Computed values

Task: estimate the r²SCAN+D3(BJ) result for HfZrI4Cl2 [Pm] (2 + 2 superlattice).
Answer: mean interatomic distance between zirconium and its 8 nearest neighbouring atoms 2.886 Å and mean interatomic distance between hafnium and its 8 nearest neighbouring atoms 2.856 Å